Calculated properties

Task: estimate the r2SCAN meta-GGA result for Y2CuAl3 [Cm].
Answer: net moment 0.09 μB per atom

Q: What does r2SCAN meta-GGA give for CaMgO2 [R-3m]?
A: The net moment is 0.00 μB per atom.

Q: What does r2SCAN+rVV10 give for Ti2Sn3 [Cmce]?
A: The net moment is 0.00 μB per atom.

Task: estimate the r2SCAN meta-GGA result for Gd4Te7 [P-4m2] (remark: the magnetic order is undecided).
Answer: net moment 2.55 μB per atom

Task: estimate the r2SCAN meta-GGA result for Ti5Si4 [P41212].
Answer: net moment 0.00 μB per atom

Task: estimate the r2SCAN meta-GGA result for K4OsO5 [C2].
Answer: net moment 0.00 μB per atom

Task: estimate the HSEsol result for K2CuAs [Cmcm].
Answer: net moment 0.00 μB per atom

Task: estimate the r2SCAN meta-GGA result for Ti6Ge3As2 [Ibam].
Answer: net moment 0.00 μB per atom

Task: estimate the r2SCAN meta-GGA result for La2Te [R-3m].
Answer: net moment 0.00 μB per atom

Task: estimate the r2SCAN+rVV10 result for NaAlP2S6 [Fdd2].
Answer: net moment 0.00 μB per atom

Task: estimate the r2SCAN meta-GGA result for Sc2Pt4GaGe [Amm2].
Answer: net moment 0.00 μB per atom

Q: What does r2SCAN meta-GGA give for Cu4NiS4 [I-42m]?
A: The net moment is 0.00 μB per atom.

Task: estimate the r2SCAN meta-GGA result for GdCu6O8Cl [Fm-3m] (remark: the magnetic order is undecided).
Answer: net moment 0.31 μB per atom

Task: estimate the HSE06 hybrid DFT result for Y3AlO6 [Cmc21].
Answer: net moment 0.00 μB per atom

Task: estimate the HSEsol result for NaScSnO4 [Pmc21].
Answer: net moment 0.00 μB per atom

Task: estimate the r2SCAN meta-GGA result for Zr2TaC2 [R-3m].
Answer: net moment 0.17 μB per atom

Q: What does r2SCAN meta-GGA give for SmZnGe [P63/mmc] (remark: 4f moments left out)?
A: The net moment is 0.00 μB per atom.

Q: What does r2SCANh give for Rb3Nb(O2)4 [I-42m]?
A: The net moment is 0.00 μB per atom.

Q: What does HSE06+D3 give for AgMg2AlS4 [Pmn21]?
A: The net moment is 0.00 μB per atom.

Task: estimate the r2SCAN meta-GGA result for SrCuO2 [Cmcm].
Answer: net moment 0.00 μB per atom

Task: estimate the r2SCANh result for Na2Ni7O14 [P-1].
Answer: net moment 0.00 μB per atom

Task: estimate the r2SCAN meta-GGA result for LaMgAg [P-62m].
Answer: net moment 0.00 μB per atom

Q: What does r2SCAN meta-GGA give for MnFe14Ga [Cmmm]?
A: The net moment is 2.48 μB per atom.

Task: estimate the r2SCAN+U result for Ca3Mg2Fe(CO3)6 [P-1].
Answer: net moment 0.00 μB per atom